When an O atom (bonded to 3 In and 1 Ga at 1.82 to 2.43 Å) in amorphous InGaZnO4 (cooled at 3 K/ps) (defect-free, quenched sample 4) is calculated with r2SCAN meta-GGA (remark: such values missed their lab check; a learned potential made the glass), the electric quadrupole coupling constant C_Q of the O-17 nucleus is 4.27 MHz and the quadrupolar asymmetry is 0.40.

When Ta3AlC2 MAX phase (after r2SCAN structural relaxation) is calculated with r2SCAN + SOC + Boltzmann transport with a constant mean free path (remark: the same calculation in r2SCAN missed its lab check), the ordinary Hall effect (OHE) coefficient in a weak a-axis magnetic field at 295 K (negative for electrons) is 16.1 ×10⁻¹⁰ m³/C, the low-field ordinary RH (295 K, H ∥ c) is -117 ×10⁻¹⁰ m³/C and the low-field ordinary Hall constant at 295 K, averaged over field directions (positive if hole-like) is -28.1 ×10⁻¹⁰ m³/C.

We ran transition-state theory on r2SCAN+rVV10 on the reaction Ru(C5H5)* + H2 → RuH* + CpH on methylated amorphous SiO2 (a model of SiOCH), with 2.8 Si-CH3 and 1.4 OH per nm², carrying the product of O-H* + RuCp2 → O-Ru(C5H5)* + CpH (1.45 nm² surface unit cell, gas-phase pressure of 10 Pa) (remark: not checked against measurements; a lower path may exist; a spin crossing wasn't calculated; its electronic state is in doubt; one patch of a glass that a learned potential made; the product can fall back, so it assumes a further step that takes 1 s; the slab may have a lower form; with estimated vibrations) and found that its log10(r_net / s⁻¹) per site at 150 °C, competing reactions neglected is -10.4, its log10(r_net / s⁻¹) per site at 250 °C, competing reactions neglected is -10.5, its log10(r_net / s⁻¹) per site at 350 °C, competing reactions neglected is -10.7 and its log10(r_net / s⁻¹) per site at 450 °C, competing reactions neglected is -10.8.

When nitrogen incorporated on the oxygen sublattice in alpha-quartz GeO2 (charge state -1) is calculated with r2SCAN meta-GGA (remark: such values missed their lab check), the initial-state Ge 2p core-level binding-energy shift relative to the perfect crystal, averaged over 2 atoms 1.8 Å from the defect center is -1.47 eV, the initial-state O 1s BE shift vs. pristine bulk (one atom, 2.8 Å from defect center) is -0.99 eV, the initial-state O 1s core-level binding-energy shift relative to the perfect crystal (single atom 2.9 Å from the defect center, lower value of the 2 inequivalent sites at that distance) is -0.99 eV, the O 1s BE shift vs. defect-free bulk in the initial-state approximation (single atom 2.9 Å from the defect centre, higher-valued of 2 environments at this distance) is -0.65 eV, the O 1s BE(defective) − BE(pristine), initial state only, 3-atom mean for the lower-valued of 2 kinds of site at 3.0 Å from the defect centre is -1.00 eV and the O 1s BE shift vs. defect-free bulk in the initial-state approximation (single atom 3.0 Å from the defect centre, higher-valued of 2 environments at this distance) is -0.65 eV.

When the reaction Si-O + H2O → Si-OH + H-O of one molecule with one Si-O bond in MgSiO3 in the amorphous state (at one 1.71 Å bond selected for low product energy, attacked Si coordinated by 4 O, leaving O by 2 Si and 1 Mg, its other bonds at 112° and 112° to the breaking bond) is calculated with transition-state theory on r2SCAN+rVV10 (remark: not checked against measurements; a learned potential made the glass; other bonds change too; may be several orders of magnitude too high; the search is unsure in glasses with a metal; counted from a lower form of the glass; no tunnelling or back reaction), the base-10 logarithm of the per-bond reaction rate in s⁻¹ under equilibrium with the gas phase (p = 1 bar, T = 25 °C) is -28.5.

When an isolated pair of neutral Ti and Cs atoms (lowest electronic state found, the interaction energy over the bare nuclei's repulsion) is calculated with scalar-relativistic r2SCAN (remark: not checked against measurements; r2SCAN's free Ti atom has a configuration that isn't the lowest in CCSD(T)), the V(r)/[Z₁Z₂e²/(4πε₀r)] at a separation of 2.8 Å is -5.18e-05.

We ran DFT (PBEsol) on hexagonal LiPd (P-6m2) (remark: not checked against measurements) and found that its aa component of the squared intraband plasma frequency, (ħω_p,aa)² is 54.3 eV² and its squared Drude plasma frequency (ħω_p)² along c is 12.1 eV².

When the reaction Mo(NtBu)2(NMe2)2 → Mo(NtBu)2(NMe2)* + NMe2* (Mo(NtBu)2(NMe2)2 = bis(tert-butylimido)bis(dimethylamido)molybdenum) at a full inhibitor layer of acetylacetone (enol) (bound by Hacac → C5H7O2* + ½ H2; 2.7 per nm²), less one molecule per cell, on bare (110) face of tungsten (supercell area of 1.48 nm²) is calculated with optB88-vdW//r2SCAN+rVV10 (remark: not checked against measurements; its electronic state is in doubt), the saddle-point energy relative to the isolated reactants is 0.24 eV, the transition-state energy relative to the adsorbed state is 0.58 eV and the change in transition-state energy due to the inhibitor (inhibited − uninhibited, most favorable site on each) is 5.03 eV.